crystal, case, functional, remark, thermochemical reaction threshold ΔE(0 K) [eV]
gas-phase dissociative electron attachment e⁻ + BMe2Br → BMe2⁻ + Br, -, r²SCAN-D4//ωB97X-D3(BJ), not checked against measurements, 4.62
gas-phase ion-pair formation e⁻ + TaCl4(NEtMe) → TaCl4⁻ + NEtMe⁺ (rearranged) + e⁻, -, ωB97M-V//ωB97X-D3(BJ), not checked against measurements; a ground state's spin is unsure, 6.43
gas-phase dissociative ionization e⁻ + AlMe2(NMe3) → AlMe2 + NMe3⁺ + 2 e⁻, -, PBE0-D3(BJ)//ωB97X-D3(BJ), not checked against measurements, 8.55
the gas-phase ion-pair formation e⁻ + ZrCpCl3 → ZrCl3⁺ + Cp⁻ + e⁻, -, B2GP-PLYP-D3(BJ)//ωB97X-D3(BJ), not checked against measurements, 10.43
formation of the CClBr2⁺/Br⁻ ion pair in electron collisions with free CClBr3 molecules, -, ωB97M-V//ωB97X-D3(BJ), not checked against measurements, 6.82
the gas-phase dissociative electron attachment e⁻ + HNEtMe → NEtMe + H⁻, parent molecule: ethylmethylamine, CCSD(T)//ωB97X-D3(BJ), not checked against measurements, 3.23
gas-phase dissociative ionization e⁻ + Mo(SiMe3)F5 → Mo(SiMe3)F4⁺ (rearranged) + F + 2 e⁻, -, PBE0-D3(BJ)//ωB97X-D3(BJ), not checked against measurements; the neutral has a lower form, 10.38
gas-phase dissociative ionization e⁻ + InMe(iPr) → In(iPr)⁺ + CH3 + 2 e⁻, -, PBE0-D3(BJ)//ωB97X-D3(BJ), not checked against measurements, 7.68